First-principles data

TiAlV<sub>2</sub>C<sub>4</sub> (C2/m), (010) surface, 7.4 Å film; DFT (LDA); calculated E<sub>gap</sub> 0.00 eV
Mg<sub>8</sub>Au<sub>2</sub>Cu<sub>4</sub>AlGa (P2/m); DFT-PBEsol; atomic volume 16.5 Å³ per atom
Cu<sub>3</sub>AgSb<sub>4</sub> (Cm); DFT-PBEsol; atomic volume 19.2 Å³ per atom
inverse spinel nickel ferrite (Imma); HSE12s; calculated largest gap near E<sub>F</sub> 3.356 eV; calculated energy gap between occupied and unoccupied states 3.356 eV; largest atomic spin magnetic moment 4.304 μ_B [expt.: NiFe2O4 (inverse spinel, Fd-3m): ordered moment 4.86 μB (for Fe, tetrahedral A site, neutron diffraction)]
LaCoIn5 (P4/mmm), Y substituting for La, 1 in 4; AM05 (remark: doubtful: it includes the strain energy of another functional's geometry); substitutional energy 0.14 eV
B11 TiAg (P4/nmm), gold atom occupying a titanium lattice site, 1 in 16; PET-MAD-S 1.6 (machine-learned potential); substitutional energy -0.10 eV
LiTi3O6 (R3), neutral Li vacancy, 40-atom cell, from the pure elements; PET-OMat-S (machine-learned potential); E<sub>form</sub> 2.03 eV
Ba<sub>5</sub>Ga<sub>5</sub>Si (P-6m2), antimony atom occupying a silicon lattice site, 1 in 4; BEEF-vdW (remark: doubtful: it includes the strain energy of another functional's geometry); substitutional energy -1.99 eV
LaMn<sub>4</sub>Se<sub>8</sub> (R-3m), neutral manganese monovacancy (site 2 of 2), 26-atom cell; DFT-HSE06; total spin magnetic moment of the cell 23 μ_B; largest atomic spin magnetic moment 4.049 μ_B
Li<sub>2</sub>AgAsS<sub>4</sub> (I-42m), (100) surface, 11.1 Å film; sX-LDA; calculated direct gap E<sub>g</sub>,dir 2.075 eV
WFe<sub>3</sub>Si<sub>2</sub> (P4/mmm); AM05; mean density of states in a window of roughly ±0.4 eV centred on E<sub>F</sub> 0.618 states/eV per atom
Pd<sub>3</sub>Ag<sub>2</sub>Sn (Cmmm); PET-OMat-S (machine-learned potential); atomic volume 17.0 Å³ per atom
Sc<sub>2</sub>AsSe (R-3m), (11-20) surface, 7.6 Å film; DFT-r2SCAN; work function Φ 3.51 eV
niobium nitride (I4<sub>1</sub>md), (110) surface, 4.1 Å film; DFT (LDA); work function Φ 3.20 eV [expt.: NbN (phase not stated): work function 3.92 eV]
Rb5CuSb2 (R-3m); DFT-PBEsol; m<sub>e</sub>* 0.18 mₑ
RuNi<sub>4</sub>Al<sub>5</sub> (P4/m), (110) surface, 13.6 Å film; DFT (LDA); work function Φ 4.00 eV
Ca3HfPd4 (P4/mmm), neutral C interstitial, 32-atom cell, from the pure elements; DFT-HSE06 (remark: doubtful: it includes the strain energy of another functional's geometry); E<sub>form</sub> 0.36 eV
Ti<sub>8</sub>Nb (I4/mmm), (110) surface, 18.4 Å film; DFT-r2SCAN; work function Φ 4.18 eV
FeTi<sub>2</sub>Si<sub>2</sub> (P4/mbm); HISS; calculated E<sub>gap</sub> 0.00 eV
Au<sub>3</sub>In<sub>4</sub> (I-43d), mercury atom occupying a gold lattice site, 1 in 12; HISS; mean density of states in a window of roughly ±0.4 eV centred on E<sub>F</sub> 0.265 states/eV per atom
PdNi<sub>6</sub> (R-3m), (11-20) surface, 3.8 Å film; PBEsol+DMFT; maximum long-time d-shell magnetic moment in the paramagnetic phase 0.736 μ_B; maximum equal-time d-shell moment 1.041 μ_B; quasiparticle mass enhancement 3.867
CoNi3B4 (Pm); DFT-r2SCAN; average distance d<sub>avg</sub> from Co to the 7 nearest atoms 2.112 Å; average distance d<sub>avg</sub> from Ni to the 7 nearest atoms 2.138 Å
K3H2F (P-3m1); SevenNet-0 (machine-learned potential); compression modulus 24 GPa
FrLuS<sub>2</sub> (P6<sub>3</sub>/mmc), (11-20) surface, 4.0 Å film; PET-MAD-S 1.6 (machine-learned potential); surface energy per unit area 0.29 J m⁻²